Simulation summary

compound & case & method & force pulling the S back (at 8.9 fs) [eV/Å] & force pulling the S back (at 19.91 fs) [eV/Å] & force pulling the S back (at 35.28 fs) [eV/Å] & force pulling the S back (at 52.91 fs) [eV/Å] & force pulling the S back (at 82.58 fs) [eV/Å] \\
\hline
clean Mo(110) + 4.8 S/nm² & recoil ejection of S from the surface, outermost surface S, 3-fold coordinated to Mo, one run after a 6.297 eV kick straight out along the normal, lateral cell area 0.84 nm², 0 K & r2SCAN molecular dynamics & 3.96 & 3.76 & 1.75 & 1.06 & 0.42 \\